DFT results

Q: What does r²SCAN give for ScPd9Zn2 intermetallic [P4/mmm] (remark: metallic, and in good metals electrons carry most of the heat)?
A: The bulk over shear modulus is 3.78, the longitudinal sound speed is 4.61 km/s, the transverse sound speed is 2.04 km/s, the mean sound speed is 2.30 km/s, the Debye temperature is 278 K and the minimum lattice thermal conductivity is 0.80 W/(m K).

Q: What does r²SCAN give for CaPd2Al3 intermetallic [P6/mmm]?
A: The unscreened plasma energy of free electrons is 4.32 eV, the least unscreened plasma energy over polarisations is 3.64 eV, the lowest plasmon is 14.52 eV, the plasmonic quality −ε1/ε2 at 633 nm is 1.2, the sunlight absorbed by an opaque piece is 30 % and the daylight through a 10 nm film is 40 %.

Q: What does r²SCAN give for Y2Pt3GaGe4 (yttrium platinum gallium germanide) [P-4m2]?
A: The formation energy is -0.84 eV/atom.

Task: estimate the r²SCAN result for Ni3Ir8 intermetallic [C2/m].
Answer: volume 13.3 Å³/atom

Task: estimate the r2SCAN+rVV10 result for Cs3NdAc2Te6 (cesium neodymium actinium telluride) [C2/m].
Answer: electron density of states mass 1.2 m_e, effective density of conduction states at 300 K 3.3e+19 per cm³, distance to the next conduction band 0.25 eV, hole mass 0.83 m_e, hole density of states mass 1.4 m_e and effective density of valence states at 300 K 4.3e+19 per cm³

Q: What does r²SCAN give for Lu3GaSe2 [Immm]?
A: The reflectance (450 nm) is 34 %, the reflectance (550 nm) is 36 %, the reflectance (633 nm) is 39 % and the reflectance (650 nm) is 40 %.

Task: estimate the r²SCAN result for Bi3B6O14 [P1].
Answer: bulk modulus 72 GPa

Q: What does r²SCAN give for Mg6NiBi2 intermetallic [P-62m]?
A: The nearest neighbours (Mg–Ni) is 2.59 Å and the nearest neighbours (Mg–Bi) is 3.13 Å.

Q: What does r2SCAN+rVV10 give for Ba10N5AtBr4 [R-3m]?
A: The mean Bader basin volume (Ba) is 27.8 Å³, the mean Bader basin volume (N) is 21.9 Å³, the mean Bader basin volume (At) is 48.0 Å³ and the mean Bader basin volume (Br) is 38.4 Å³.

Q: What does r²SCAN give for SrSc4Ag5 [P4/mmm]?
A: The colour CIELAB (L*) is 70, the colour CIELAB (a*) is 5, the colour CIELAB (b*) is 4 and the colour CIELAB (C*) is 6.

Q: What does r²SCAN give for Tb3Au3Ga8 intermetallic [Immm]?
A: The plasma frequency is 2.89 eV, the rms Fermi velocity is 5.30 ×10⁵ m/s, the resistivity times mean free path is 35.2 ×10⁻¹⁶ Ω m², the lowest plasma frequency is 2.55 eV, the highest plasma frequency is 3.21 eV and the resistivity times mean free path along best axis is 30.1 ×10⁻¹⁶ Ω m².

Task: estimate the r2SCAN+rVV10 shifted to the HSE06 gap result for PdSe4S2Br2 [P-1].
Answer: calculated onset above band gap 0.22 eV, onset of direct absorption at 10 per μm 2.71 eV, direct absorption at 589 nm 1.4 per μm and efficiency of an ideal solar cell 0.5 μm thick by direct absorption 21.7 %

Task: estimate the r²SCAN result for Li6Au5Cd intermetallic [Immm].
Answer: electrons per atom (filled shells, Au 5d) 9.8, band centre from the Fermi level (filled shells, Au 5d) -4.51 eV, electrons per atom (filled shells, Cd 4d) 10 and band centre from the Fermi level (filled shells, Cd 4d) -9.24 eV

Task: estimate the r2SCAN+rVV10 result for C5H4Cl2Cu3N3 [P2_1/m].
Answer: electrons per atom (filled shells, H 1s) 0.6, band centre from the valence band top (filled shells, H 1s) -7.35 eV, electrons per atom (filled shells, Cl 3p) 5.6 and band centre from the valence band top (filled shells, Cl 3p) -4.13 eV

Task: estimate the r²SCAN result for Ag5BiS5 (silver bismuth sulfide) [C2/m].
Answer: states at the Fermi level 0.37 per eV per atom

Task: estimate the r2SCAN shifted to the HSE06 gap with spin–orbit coupling result for K4BiH (potassium bismuth hydride) [Cmcm].
Answer: refractive index at 589 nm (along a) 2.44, refractive index at 589 nm (along b) 2.62 and refractive index at 589 nm (along c) 2.21